Calculated properties

At the DFT-r2SCAN level, FePd2Pt9 (P4/mmm) shows an elastic modulus c11 of 319 GPa, an elastic modulus c12 of 216 GPa, an elastic modulus c13 of 209 GPa, an elastic modulus c33 of 325 GPa, an elastic modulus c44 of 92.7 GPa and an elastic modulus c66 of 111 GPa. According to DFT-r2SCAN, Mg4IrPdIn2 (P-6m2, No. 187) has an elastic modulus c11 of 149 GPa, an elastic modulus c12 of 98.6 GPa, an elastic modulus c13 of 38.8 GPa, an elastic modulus c33 of 126 GPa and an elastic modulus c44 of 22.0 GPa. According to DFT-r2SCAN, CaRh5P2 (Immm, No. 71) has an elastic modulus c44 of 21.7 GPa, an elastic modulus c55 of 131 GPa and an elastic modulus c66 of 82.7 GPa. At the DFT-r2SCAN level, Sc3ZrAl8 (R3m) shows an elastic modulus c11 of 217 GPa, an elastic modulus c12 of 42.4 GPa, an elastic modulus c13 of 46.6 GPa, an elastic modulus c33 of 212 GPa, an elastic modulus c44 of 90.0 GPa and an elastic modulus c14 of 5.4 GPa. At the r2SCAN+rVV10 level, RbGa3S5 (P21/c, No. 14) shows an elastic modulus c46 of 2.9 GPa. According to r2SCAN+rVV10, C11H14BrNO3S (P-1, No. 2) has an elastic modulus c11 of 15.2 GPa, an elastic modulus c12 of 9.9 GPa, an elastic modulus c13 of 7.3 GPa, an elastic modulus c22 of 22.4 GPa, an elastic modulus c23 of 3.5 GPa and an elastic modulus c33 of 21.5 GPa. At the r2SCAN+rVV10 level, C10H18N2O7Zn (P-1) shows an elastic modulus c45 of 0.6 GPa, an elastic modulus c46 of 4.9 GPa and an elastic modulus c56 of 0.9 GPa. At the DFT-r2SCAN level, Sc2MnGe2 (P4/mbm) shows an elastic modulus c11 of 155 GPa, an elastic modulus c12 of 36.0 GPa, an elastic modulus c13 of 63.6 GPa, an elastic modulus c33 of 176 GPa, an elastic modulus c44 of 86.7 GPa and an elastic modulus c66 of 78.2 GPa. According to DFT-r2SCAN, Ba8Pt3Au2 (C2/m, No. 12) has an elastic modulus c46 of -0.6 GPa. At the DFT-r2SCAN level, YCuOSe (P4/nmm) shows an elastic modulus c11 of 191 GPa, an elastic modulus c12 of 52.2 GPa, an elastic modulus c13 of 58.9 GPa, an elastic modulus c33 of 116 GPa, an elastic modulus c44 of 26.3 GPa and an elastic modulus c66 of 49.2 GPa. At the r2SCAN+rVV10 level, RbTl5Cl6 (C2/m, No. 12) shows an elastic modulus c11 of 33.6 GPa, an elastic modulus c12 of 15.2 GPa, an elastic modulus c13 of 22.2 GPa, an elastic modulus c22 of 33.7 GPa, an elastic modulus c23 of 22.3 GPa and an elastic modulus c33 of 26.7 GPa. According to DFT-r2SCAN, NaErP2S6 (P-1) has an elastic modulus c45 of -0.4 GPa, an elastic modulus c46 of 0.1 GPa and an elastic modulus c56 of -3.1 GPa. At the DFT-r2SCAN level, Mo2NiP3 (C2/m, No. 12) shows an elastic modulus c44 of 103 GPa, an elastic modulus c55 of 98.0 GPa, an elastic modulus c66 of 150 GPa, an elastic modulus c15 of 40.9 GPa, an elastic modulus c25 of 2.5 GPa and an elastic modulus c35 of -29.6 GPa. According to r2SCAN+rVV10, SrHfTe3 (C2/m, No. 12) has an elastic modulus c11 of 61.5 GPa, an elastic modulus c12 of 18.0 GPa, an elastic modulus c13 of 12.4 GPa, an elastic modulus c22 of 75.0 GPa, an elastic modulus c23 of 15.3 GPa and an elastic modulus c33 of 33.6 GPa. According to DFT-r2SCAN, Ba2(C3O3N3)(OCN) (P-1, No. 2) has an elastic modulus c11 of 108 GPa, an elastic modulus c12 of 38.1 GPa, an elastic modulus c13 of 30.1 GPa, an elastic modulus c22 of 111 GPa, an elastic modulus c23 of 29.1 GPa and an elastic modulus c33 of 51.5 GPa. According to DFT-r2SCAN, YRuGe2 (P21/m, No. 11) has an elastic modulus c46 of -3.1 GPa.